Within DFT-HSE06, Al₃Cu₂Ta [P4/mmm, tetragonal] (fixed TaCu₂Zn₃ cell) is found to have a mean density of states in a window of roughly ±0.2 eV centred on EF of 0.280 states/eV per atom.